First-principles data

wurtzite BeO with Mg on 4.17% of the cation sites, stress-free, one quasi-random Be46Mg2O48 cell by r2SCAN+rVV10 -> mean bond length of Mg 1.869 Å